Formula  Space group  System  Method  C_Q(¹¹B) [MHz]  ∫(ρ↑ − ρ↓) dV over the atom's Voronoi cell [electrons]  p-orbital spin population in the atom's PAW sphere [electrons]
BN  F-43m  interstitial N, charge 0, spin 1/2, about D2 symmetry, nucleus: B with 4 N at 1.55 to 1.56 Å, 6.03 Å from the atom with the most spin, mean of 4 alike  HSE06 hybrid DFT  0.08  0.001  0.001